Calculated properties

formula & symmetry & case & method & remark & result \\
\hline
TaW2Ti4Cu2 & C2/m & - & DFT (PBEsol) & - & density of states within about 0.2 eV of the Fermi level 1.015 states/eV per atom; shear modulus (Hill average) 46.92 GPa; Young's modulus (Hill average) 128.4 GPa; Poisson's ratio (Hill average) 0.369; longitudinal speed of sound in a polycrystal 4.623 km/s; transverse speed of sound in a polycrystal 2.109 km/s \\
Ni2AgSn6 & C2/m & +1.5% (001) biaxial strain, out-of-plane dimension fixed & r2SCAN meta-GGA & - & density of states within about 0.2 eV of the Fermi level 0.449 states/eV per atom; energy relative to the unstrained cell 3.420 meV/atom; mean in-plane stress, positive in tension 1.685 GPa \\
La6InGe2 & P-62m & at the lattice parameters of La6InSn2 & HSE06 hybrid DFT & - & density of states within about 0.2 eV of the Fermi level 0.840 states/eV per atom \\
Fe2Co2Al & R-3m & - & DFT-LDA & - & density of states within about 0.2 eV of the Fermi level 0.615 states/eV per atom; spin polarisation near the Fermi level -22.36 %; shear modulus (Hill average) 105.8 GPa; Young's modulus (Hill average) 273.2 GPa; elastic constant C11 415.7 GPa; elastic constant C12 147.6 GPa \\
TiIr & Pm-3m & - & vdW-DF3-opt1 & - & density of states within about 0.2 eV of the Fermi level 1.541 states/eV per atom; mean Fermi velocity 3.480 10⁵ m/s \\
Re6CoNi & P-6m2 & at the lattice parameters of Cu6CoNi & LDA (VWN) & - & density of states within about 0.2 eV of the Fermi level 0.701 states/eV per atom \\
UCuSn & P63/mmc & +2% (0001) biaxial strain & HSE06 hybrid DFT & - & density of states within about 0.2 eV of the Fermi level 0.511 states/eV per atom; spin polarisation near the Fermi level 5.71 %; largest spin moment on one atom 2.391 μB \\
LaPd & Cmcm & - & DFT-LDA & - & density of states within about 0.2 eV of the Fermi level 0.769 states/eV per atom; mean Fermi velocity 4.731 10⁵ m/s \\
IrGe & Pnma & - & SCAN & - & density of states within about 0.2 eV of the Fermi level 0.522 states/eV per atom \\
TiRh & P4/mmm & +2% biaxial strain in the (001) plane, other dimensions held & r2SCAN meta-GGA & - & density of states within about 0.2 eV of the Fermi level 1.244 states/eV per atom; mean Fermi velocity 3.484 10⁵ m/s; energy relative to the unstrained cell 14.10 meV/atom; mean in-plane stress, positive in tension 7.845 GPa \\
W2MoCo3 & Pmm2 & +1.2% (010) biaxial strain & HISS & doubtful: the k-mesh, or the interpolation on it, may be too coarse & density of states within about 0.2 eV of the Fermi level 0.627 states/eV per atom \\
Ru2Al3 & I4/mmm & -1.5% (001) biaxial strain, out-of-plane dimension fixed & DFT-LDA & - & density of states within about 0.2 eV of the Fermi level 0.276 states/eV per atom \\
Cu2Te3 & R-3m & - & HSEsol & - & density of states within about 0.2 eV of the Fermi level 0.474 states/eV per atom \\
CoNi5 & C2/m & - & optB88-vdW & - & density of states within about 0.2 eV of the Fermi level 1.290 states/eV per atom; spin polarisation near the Fermi level -75.70 %; largest spin moment on one atom 1.662 μB \\
Co7Ni & Fm-3m & - & r2SCAN meta-GGA & - & density of states within about 0.2 eV of the Fermi level 0.826 states/eV per atom; spin polarisation near the Fermi level -69.13 %; shear modulus (Hill average) 93.10 GPa; Young's modulus (Hill average) 243.9 GPa; elastic constant C11 270.4 GPa; elastic constant C12 185.6 GPa \\
NpCuPO & P4/nmm & +2.4% uniaxial strain along [001] & PBEsol+SOC & - & density of states within about 0.2 eV of the Fermi level 1.262 states/eV per atom; largest spin moment on one atom 2.796 μB; largest orbital moment on one atom, in size 2.344 μB \\
Am2O2BrCl & P4mm & - & mBEEF & doubtful & density of states within about 0.2 eV of the Fermi level 1.512 states/eV per atom; spin polarisation near the Fermi level 100 % \\
Hf2ZnAl & P4/mmm & - & HSE06 hybrid DFT & - & density of states within about 0.2 eV of the Fermi level 0.711 states/eV per atom; mean Fermi velocity 3.727 10⁵ m/s \\
Hf4Mn & I4/m & - & r2SCAN meta-GGA & - & density of states within about 0.2 eV of the Fermi level 0.847 states/eV per atom \\
MgLaNi2Ga2 & P-3m1 & +2.4% biaxial strain in the (0001) plane & r2SCAN meta-GGA & - & density of states within about 0.2 eV of the Fermi level 0.580 states/eV per atom; mean in-plane stress, positive in tension 4.602 GPa \\
Ba2CoPO6 & Fm-3m & - & DFT (PBEsol) & - & density of states within about 0.2 eV of the Fermi level 0.420 states/eV per atom; spin polarisation near the Fermi level -99.96 %; largest spin moment on one atom 2.768 μB \\
Ru6AlSi & P4/mmm & - & DFT-LDA & - & density of states within about 0.2 eV of the Fermi level 1.598 states/eV per atom \\
Ti2ZnN & P63/mmc & +2.25% [0001]/[11-20] shear strain & r²SCAN+rVV10 & - & density of states within about 0.2 eV of the Fermi level 0.493 states/eV per atom \\
VW2S6 & Cm & - & vdW-DF & doubtful: the average over energy may be far from the value at the Fermi level itself, and can even change the other way & density of states within about 0.2 eV of the Fermi level 0.364 states/eV per atom \\
AuSi4Sb2 & C2/m & +2% (001) biaxial strain & HISS & - & density of states within about 0.2 eV of the Fermi level 0.250 states/eV per atom; energy relative to the unstrained cell 8.611 meV/atom; mean in-plane stress, positive in tension 2.987 GPa \\
Co2IrNi3Ga2 & P-4m2 & -0.75% (001) biaxial strain & r²SCAN+rVV10 & - & density of states within about 0.2 eV of the Fermi level 0.545 states/eV per atom; spin polarisation near the Fermi level -43.66 %; largest spin moment on one atom 1.752 μB \\
Mg2HfPb & P4/mmm & +6.75% shear strain between [100] and [001] & DFT (PBEsol) & - & density of states within about 0.2 eV of the Fermi level 0.471 states/eV per atom; mean Fermi velocity 5.714 10⁵ m/s; energy relative to the unstrained cell 15.07 meV/atom; shear stress 3.366 GPa \\
Cs2CrClBr5 & I4mm & -2.4% (001) biaxial strain & SOGGA & - & density of states within about 0.2 eV of the Fermi level 0.887 states/eV per atom; spin polarisation near the Fermi level 80.04 %; largest spin moment on one atom 2.341 μB; energy relative to the unstrained cell 1.261 meV/atom; mean in-plane stress, positive in tension -0.415 GPa \\
Zr2Ru3IrSi2Ge & Amm2 & - & HSE06 hybrid DFT & doubtful: the average over energy may be far from the value at the Fermi level itself, and can even change the other way & density of states within about 0.2 eV of the Fermi level 0.302 states/eV per atom \\
Mg2In3 & R-3m & -4.5% (11-20) biaxial strain & r2SCAN meta-GGA & - & density of states within about 0.2 eV of the Fermi level 0.319 states/eV per atom; energy relative to the unstrained cell 20.59 meV/atom; mean in-plane stress, positive in tension -3.158 GPa \\
D03 Cu3Al & - & under uniaxial strain of +0.5% in the [111] direction & r2SCAN meta-GGA & - & density of states within about 0.2 eV of the Fermi level 0.255 states/eV per atom; mean Fermi velocity 12.29 10⁵ m/s; energy relative to the unstrained cell 0.216 meV/atom; uniaxial stress, positive in tension 1.371 GPa \\
Mo2S3 & P21/m & +1.5% uniaxial strain along [010], other dimensions held & r2SCAN meta-GGA & - & density of states within about 0.2 eV of the Fermi level 0.419 states/eV per atom \\